Simulation summary

r2SCAN predicts that Cs₂MoBr₅I in I4mm has a magnetic moment of 0.2 μB per atom.
OFR2 gives SrCa₂Ni₉ in R3̄m (remark: doubtful: the average over energy may be far from the value at the Fermi level itself, and can even change the other way) a density of states within about 0.4 eV of the Fermi level of 1.030 states/eV per atom.